Simulation summary

Crystal	Symmetry	Case	Functional	Calculated bandgap energy [eV]
Ba2Sr2Zn (1 0 1) surface	I4/mmm	slab thickness = 12.1 Å	HSE	0.00
MgScZn3 (0 0 1) surface	Cmcm	slab thickness = 4.3 Å	WC	0.00